Computed values

With DFT-PBEsol, we obtain for a neutral Ti vacancy (next to 8 Ti and 4 Zn) in Ti6CuZn [P4/mmm] (32-atom cell, from the pure elements) an E_f of 2.22 eV.
Calculations on yttrium incorporated on the scandium sublattice in cubic Laves phase ScAl2 (1 in 8) with DFT (r2SCAN) yield a ΔE_sub of -0.06 eV.
With vdW-DF-C09, we obtain for Ta substituting for V (site 1 of 2) in HfV2MoO6 [R3] (1 in 8) (remark: doubtful) a total magnetization of the cell of 8 μ_B and a largest on-site spin moment of 2.058 μ_B.
With PET-MAD-S 1.6 (machine-learned potential), we obtain for monoclinic Ag2IrCu21 [P2/m] a bulk modulus K of 138 GPa.
Calculations on the (11-20) surface of rhombohedral Mn3Fe5 [R-3m] (3.6 Å film) with DFT-PBEsol (remark: not the ground state; doubtful) yield a ⟨d_NN⟩ of 2.201 Å, a distance between the top and bottom atomic planes of the slab of 2.199 Å and a minimum distance between any two atoms of 2.015 Å.
Calculations on a neutral arsenic self-interstitial in tetragonal Ni5GeAs [P4/mmm] (28-atom cell, from the pure elements) with DFT-PBEsol yield an E_f of 2.41 eV.
Calculations on tetragonal Sc4AsS4 [I4/m] with HSEsol yield a D(E) averaged from about 0.4 eV below to about 0.4 eV above E_F of 0.232 states/eV per atom.
With AM05, we obtain for tetragonal Cr3MnGa2 [P4mm] a D(E) averaged from about 0.4 eV below to about 0.4 eV above E_F of 0.797 states/eV per atom.
Calculations on trigonal InAl2NAs2 [P3m1] with PET-OMat-S (machine-learned potential) yield a bulk modulus K of 75 GPa.
With DFT (r2SCAN), we obtain for the (110) surface of tetragonal CoPtCu2 [P4mm] (5.6 Å film) a D(E) averaged from about 0.2 eV below to about 0.2 eV above E_F of 0.697 states/eV per atom, a spin polarization around the Fermi energy of -48.31 % and a largest on-site spin moment of 2.128 μ_B.
With hybrid DFT (HSE06), we obtain for the (010) surface of Ca2VO4 [Pbam] (13.7 Å film) a ⟨d_NN⟩ of 2.016 Å, a distance between the top and bottom atomic planes of the slab of 12.52 Å and a minimum distance between any two atoms of 1.799 Å.
Calculations on a neutral Hf-on-Zr antisite (site 2 of 2) in Hf3Zr2TaN6 [P3m1] (48-atom cell) with hybrid DFT (HSE06) yield a D(E) averaged from about 0.4 eV below to about 0.4 eV above E_F of 0.223 states/eV per atom.
With rev-vdW-DF2, we obtain for the (001) surface of YScN2 [I41/amd] (7.0 Å film) a calculated E_g of 0.37 eV.
With DFT-PBEsol, we obtain for the (100) surface of tetragonal HfTa2N [P4/nmm] (4.9 Å film) a γ_surf of 2.70 J m-2.
With hybrid DFT (HSE06), we obtain for zinc incorporated on the cobalt sublattice (site 2 of 2) in alpha-dicobalt silicide (1 in 16) a D(E) averaged from about 0.4 eV below to about 0.4 eV above E_F of 0.235 states/eV per atom, a spin polarization around the Fermi energy of 4.55 %, a total magnetization of the cell of 14.32 μ_B and a largest on-site spin moment of 1.639 μ_B.
With hybrid DFT (HSE06), we obtain for silicon incorporated on the carbon sublattice in trigonal niobium hemicarbide [P-3m1] (1 in 9) a D(E) averaged from about 0.4 eV below to about 0.4 eV above E_F of 0.345 states/eV per atom.
Calculations on orthorhombic NaLi2BiO4 [Fmmm] with DFT (r2SCAN) yield an absorption edge at α = 10 μm⁻¹ of 2.160 eV, a reflectance at 589 nm of 20.93 %, a n at 589 nm of 2.612, an extinction coefficient at 589 nm of 0.410, a n at 193 nm of 1.998 and an extinction coefficient at 193 nm of 0.892.
With hybrid DFT (HSE06), we obtain for the (11-20) surface of trigonal TiTa6Nb2 [P-3m1] (4.6 Å film) (remark: doubtful: it includes the strain energy of another functional's geometry) a γ_surf of 2.49 J m-2.
Calculations on a neutral vacant chromium site in a sheet of LiCrBr4 (36-atom cell, from the pure elements) with DFT-PBEsol yield an E_f of 4.30 eV.
With DFT (LDA), we obtain for monoclinic HfSTe [P2/m] (remark: doubtful: it includes the strain energy of another functional's geometry) an E_f of -1.22 eV/atom.
With DFT-PBEsol, we obtain for the (100) surface of tetragonal K4AgCl5 [I4] (9.5 Å film) an E_vac − E_CBM of 1.95 eV.
Calculations on the (0001) surface of rhombohedral In6Sn7 [R-3m] (10.1 Å film) with DFT-PBEsol yield a work function of 4.02 eV.
With DFT (r2SCAN), we obtain for the (111) surface of cubic MnIr3 [Pm-3m] (8.7 Å film) a D(E) averaged from about 0.2 eV below to about 0.2 eV above E_F of 1.186 states/eV per atom, a spin polarization around the Fermi energy of 25.86 % and a largest on-site spin moment of 3.998 μ_B.
Calculations on monoclinic Sn2PtS5Se [Cm] with rVV10 yield a bulk modulus K of 40 GPa.